Calculated properties

r2SCAN on r2SCAN+rVV10 geometries predicts that an F atom (in ClF; bonded to Cl) of reacted ClF3 (split into ClF (on O) and 2 × F (on Hf)) on bare (001) surface of monoclinic HfO2 (0.95 nm⁻² coverage) (remark: the surface is metastable, as it has a lower form; other products may be lower) has a Bader charge of F (ground state) of -0.45 e.